formula  case  method  remark  energy of the substitutional Al above the most stable state of Al there [eV]  energy of the pair of substitutional Al and a vacancy on Cu sites above the most stable state of Al there [eV]
Al diffusion along the coincidence interface of Cu(111) with C-terminated 3C-SiC(-1-1-1)  13:9 surface unit cells, twist angle 13.9°, in-plane strain in SiC of -1.4% and -1.4%  r²SCAN  this method missed its lab check; an idealized interface  0.00  0.29